When a neutral nickel-site vacancy (V_Ni) (next to 2 Fe, 2 Ge and 8 Ni) in iron nickel germanide FeNi6Ge (P4/mmm) (32-atom cell) is calculated with DFT-PBEsol, the mean outward relaxation of the nearest neighbours around the defect is -0.029 Å and the maximum host-atom displacement is 0.061 Å.

When a neutral niobium antisite on the germanium site (Nb_Ge) in NbGeAs (P4/nmm) (24-atom cell) is calculated with DFT (r2SCAN), the mean outward relaxation of the nearest neighbours around the defect is 0.032 Å and the maximum host-atom displacement is 0.048 Å.

We ran DFT (r2SCAN) on a neutral oxygen-site vacancy (V_O) in NiTeO2 (R-3m) (32-atom cell) and found that its mean outward relaxation of the nearest neighbours around the defect is -0.302 Å and its maximum host-atom displacement is 1.422 Å.

When a neutral tellurium-site vacancy (V_Te) (site 2 of 2) in scandium telluride Sc2Te3 (C2/m) (30-atom cell) is calculated with DFT (r2SCAN), the mean outward relaxation of the nearest neighbours around the defect is 0.296 Å and the maximum host-atom displacement is 0.336 Å.

When a neutral germanium-site vacancy (V_Ge) in Mg2SnGeN4 (Pc) (32-atom cell) is calculated with DFT-PBEsol, the mean outward relaxation of the nearest neighbours around the defect is 0.236 Å and the maximum host-atom displacement is 0.273 Å.

We ran DFT (r2SCAN) on a neutral Cl vacancy in Ca2NCl (P63/mmc) (32-atom cell) and found that its mean outward relaxation of the nearest neighbours around the defect is -0.012 Å and its maximum host-atom displacement is 0.013 Å.

When a neutral Pt vacancy in RbKPtTe2 (Imm2) (40-atom cell) is calculated with DFT (r2SCAN), the mean outward relaxation of the nearest neighbours around the defect is 0.155 Å and the maximum host-atom displacement is 0.166 Å.

We ran DFT-PBEsol on a neutral Al vacancy (site 3 of 3) in HfCo4Al3 (P4/mmm) (32-atom cell) and found that its mean outward relaxation of the nearest neighbours around the defect is 0.001 Å and its maximum host-atom displacement is 0.062 Å.

We ran DFT (r2SCAN) on a neutral Ca vacancy (5-fold site) in Ca5Ge3 (I4/mcm) (32-atom cell) and found that its mean outward relaxation of the nearest neighbours around the defect is 0.078 Å and its maximum host-atom displacement is 0.421 Å.

When a neutral zirconium-site vacancy (V_Zr) in ZrTa2 intermetallic (Fd-3m) (24-atom cell) is calculated with DFT (r2SCAN), the mean outward relaxation of the nearest neighbours around the defect is 0.109 Å and the maximum host-atom displacement is 0.148 Å.

We ran DFT (r2SCAN) on a neutral Al vacancy in Hf4AlC2Se (P-6m2) (32-atom cell) and found that its mean outward relaxation of the nearest neighbours around the defect is 0.008 Å and its maximum host-atom displacement is 0.155 Å.

When a neutral aluminum-site vacancy (V_Al) (12-fold site) in NbCoAl5 intermetallic (P4/mmm) (28-atom cell) is calculated with DFT (r2SCAN), the mean outward relaxation of the nearest neighbours around the defect is -0.020 Å and the maximum host-atom displacement is 0.064 Å.

When a neutral aluminum-site vacancy (V_Al) (site 8 of 9) in Pt4NiCuAl9 intermetallic (Cm) (45-atom cell) is calculated with DFT (r2SCAN), the mean outward relaxation of the nearest neighbours around the defect is -0.011 Å and the maximum host-atom displacement is 0.055 Å.

When a neutral Rh-on-Ir antisite in Mg3Ir2RhSn3 (P-62m) (27-atom cell) is calculated with DFT (r2SCAN), the mean outward relaxation of the nearest neighbours around the defect is 0.006 Å and the maximum host-atom displacement is 0.016 Å.

When a neutral strontium-site vacancy (V_Sr) (site 1 of 2) in strontium hafnium cobalt oxide Sr4HfCoO8 (Cmmm) (28-atom cell) is calculated with DFT (r2SCAN), the mean outward relaxation of the nearest neighbours around the defect is 0.126 Å and the maximum host-atom displacement is 0.239 Å.

We ran DFT (r2SCAN) on a neutral zinc-site vacancy (V_Zn) (site 7 of 7) in CdZn7S6Se2 (P1) (32-atom cell) and found that its mean outward relaxation of the nearest neighbours around the defect is -0.025 Å and its maximum host-atom displacement is 0.146 Å.

When a neutral iron-site vacancy (V_Fe) (next to 9 Fe, 2 Ni and 2 Pt) in Fe9PtNi2 intermetallic (P4/mmm) (24-atom cell) is calculated with DFT-PBEsol (remark: doubtful: the result may have an error that comes from the set-up or the analysis), the mean outward relaxation of the nearest neighbours around the defect is -0.048 Å.

When a neutral potassium-site vacancy (V_K) in potassium thallium telluride KTlTe5 (Cm) (28-atom cell) is calculated with DFT-PBEsol, the mean outward relaxation of the nearest neighbours around the defect is -0.057 Å and the maximum host-atom displacement is 0.144 Å.

When a neutral Cu-on-Ta antisite (8-fold site) in Ta3Ru4Cu (Pmmm) (32-atom cell) is calculated with DFT (r2SCAN), the mean outward relaxation of the nearest neighbours around the defect is 0.052 Å and the maximum host-atom displacement is 0.162 Å.

We ran DFT (r2SCAN) on a neutral Ga vacancy in Mg3PdGa2Al3 (P31m) (27-atom cell) and found that its mean outward relaxation of the nearest neighbours around the defect is -0.027 Å and its maximum host-atom displacement is 0.094 Å.

We ran r2SCAN+D3(BJ) on a neutral bromine-site vacancy (V_Br) (5-fold site) in KSnFBr2 (P21/m) (30-atom cell) (remark: doubtful: a label or description may not fit the structure that was computed) and found that its mean outward relaxation of the nearest neighbours around the defect is -0.376 Å.

We ran DFT (r2SCAN) on a neutral rubidium-site vacancy (V_Rb) in Cs2RbK2CuSb2 (R-3m) (32-atom cell) and found that its mean outward relaxation of the nearest neighbours around the defect is -0.102 Å and its maximum host-atom displacement is 0.305 Å.

We ran DFT (r2SCAN) on a neutral zinc antisite on the copper site (Zn_Cu) in calcium copper zinc antimonide Ca3Cu2Zn2Sb4 (P-3m1) (44-atom cell) and found that its mean outward relaxation of the nearest neighbours around the defect is 0.044 Å and its maximum host-atom displacement is 0.070 Å.

When a neutral Cs vacancy in Cs2MnCl6 (Fm-3m) (36-atom cell) is calculated with DFT (r2SCAN), the mean outward relaxation of the nearest neighbours around the defect is 0.024 Å and the maximum host-atom displacement is 0.036 Å.

When a neutral Sn-on-S antisite in Pd3Sn2S2 (I213) (28-atom cell) is calculated with DFT (r2SCAN), the mean outward relaxation of the nearest neighbours around the defect is -0.021 Å and the maximum host-atom displacement is 0.313 Å.

When a neutral nickel-site vacancy (V_Ni) (next to 2 Au, 3 Bi, 3 In and 6 Ni) in Ni3AuInBi intermetallic (P3m1) (36-atom cell) is calculated with DFT (r2SCAN), the mean outward relaxation of the nearest neighbours around the defect is 0.007 Å and the maximum host-atom displacement is 0.246 Å.

We ran DFT (r2SCAN) on a neutral indium-site vacancy (V_In) (site 1 of 4) in In4P3Sb (P1) (32-atom cell) and found that its mean outward relaxation of the nearest neighbours around the defect is -0.666 Å and its maximum host-atom displacement is 2.373 Å.

We ran DFT (r2SCAN) on a neutral strontium-site vacancy (V_Sr) in SrLaY2Co intermetallic (P4/mmm) (30-atom cell) and found that its mean outward relaxation of the nearest neighbours around the defect is -0.069 Å and its maximum host-atom displacement is 0.163 Å.

When a neutral calcium-site vacancy (V_Ca) in CaCuAl intermetallic (I4/mmm) (30-atom cell) is calculated with DFT (r2SCAN), the mean outward relaxation of the nearest neighbours around the defect is -0.103 Å and the maximum host-atom displacement is 0.270 Å.

When a neutral scandium-site vacancy (V_Sc) in ScPt7 intermetallic (Fm-3m) (32-atom cell) is calculated with DFT (r2SCAN), the mean outward relaxation of the nearest neighbours around the defect is -0.033 Å and the maximum host-atom displacement is 0.033 Å.

When a neutral titanium antisite on the copper site (Ti_Cu) in TiMoCu intermetallic (P4/nmm) (24-atom cell) is calculated with DFT (r2SCAN), the mean outward relaxation of the nearest neighbours around the defect is 0.044 Å and the maximum host-atom displacement is 0.104 Å.

When a neutral selenium-site vacancy (V_Se) in Sr2Cu3Se2O2 (I4/mmm) (36-atom cell) is calculated with DFT (r2SCAN), the mean outward relaxation of the nearest neighbours around the defect is -0.242 Å and the maximum host-atom displacement is 0.249 Å.